Calculated properties

* Sn₃Ge₅Si₄ [Cm, no. 8], C dopant on a Ge site (C(Ge)) (site 5 of 5), sublattice concentration 1/15: vdW-DF2 (remark: doubtful: it includes the strain energy of another functional's geometry) substitution energy 1.98 eV
* Mg₂Hf₂Ti [I4/mmm, no. 139]: r2SCAN+SOC density of states within about 0.2 eV of the Fermi level 0.645 states/eV per atom
* Al₂B₂N₃As [Cm, no. 8], (010) surface plane, film thickness 4.0 Å: HSE06 (remark: doubtful: it includes the strain energy of another functional's geometry) surface energy 1.02 J/m2
* Sc3CoIn2 [P4/mmm], (110) surface, 6.7 Å film: vdW-DF2 net moment 0.05 μB/atom
* calcium peroxide [Pna2₁, no. 33], (100) surface plane, film thickness 10.5 Å: PBEsol+D3(BJ) ionization energy 3.77 eV
* V₃Ru [Cmcm, no. 63], (001) surface plane, film thickness 10.4 Å: r2SCAN work function 4.67 eV
* CaTi2O4-type magnesium aluminate, Ru dopant on an Al site (Ru(Al)), sublattice concentration 1/12: HSE06 lattice constant a 2.793 Å, lattice constant b 9.206 Å, lattice constant c 9.400 Å, mean distance from the doped site to its 6 nearest neighbours 2.027 Å, change in volume per atom 1.706 %
* pyrochlore Y₂V₂O₇, Fe dopant on a vanadium site (Fe(V)), sublattice concentration 1/8: HSE06 (remark: doubtful: the run may have ended in a false, metastable or unconverged electronic or spin state) density of states within about 0.4 eV of the Fermi level 0.094 states/eV per atom, spin polarisation near the Fermi level 100 %
* La2CrO6 [C2/c], (001) surface, 8.0 Å film: r2SCAN+rVV10 surface energy 0.88 J/m2
* FeCo2Ge2 [Pmma]: LDA (VWN) density of states within about 0.4 eV of the Fermi level 0.922 states/eV per atom, spin polarisation near the Fermi level -32.43 %, largest spin moment on one atom 2.182 μB
* ordered Sn₀.₄Ge₀.₆S₀.₄Se₀.₆ [Cm, no. 8], Li dopant on a Ge site (Li(Ge)) (site 1 of 3), sublattice concentration 1/9: LDA (remark: doubtful: it includes the strain energy of another functional's geometry) substitution energy -1.71 eV
* MnCo₂Ni₁₂ [C2/m, no. 12]: BLYP net moment 0.91 μB/atom
* ordered Ta₀.₅Nb₀.₅Au₂ [Cmmm, no. 65]: r2SCAN+SOC volume 17.0 Å³/atom
* KNiRhCl6 [P312], neutral Cl vacancy, 27-atom cell: PBEsol mean outward shift of the defect site's first shell of neighbours 0.104 Å, largest shift of a host atom 0.177 Å
* Ti₆InBi [Pm3̄, no. 200], neutral Ti-on-In antisite defect (Ti(In)), 32-atom supercell, referenced to the pure elements: HSE06 (remark: doubtful: it includes the strain energy of another functional's geometry) defect formation energy -0.31 eV
* SrLa₂AlO [P4/mmm, no. 123], neutral La self-interstitial (Laᵢ), 30-atom supercell, referenced to the pure elements: PET-OMAD-S (machine-learned potential) defect formation energy 1.10 eV